DFT results

Mg3PtGa3Ge2 (space group P-62m) was studied in DFT-r2SCAN, where its DOS near EF (about ±0.2 eV) equals 0.168 states/eV per atom.